First-principles data

At the ωB97M-V//ωB97X-D3(BJ) level, the gas-phase dissociative electron attachment e⁻ + Pt(CO)2(py) → Pt(CO)(py)⁻ + CO (py: pyridine) (remark: not checked against measurements) shows a thermochemical threshold energy at 0 K of -0.16 eV.